[r²SCAN+rVV10] Ru(0001) slab with H adatoms in threefold fcc sites at full monolayer coverage, surface Ru atom (bonded to 3 H and 9 Ru, and to B of the adsorbate; 0.1 Å above the adsorbate-free surface's top heavy atom; one of 3 alike) beside intact adsorbed BH3, coverage 0.99 per nm² (remark: a bond of the surface opens): d_min(Ru–H) = 1.71 Å, maximum Ru–H bond length = 1.85 Å, shortest Ru–Ru bond length = 2.66 Å, longest Ru-Ru bond distance = 2.74 Å, bond length between surface Ru and adsorbate B = 2.29 Å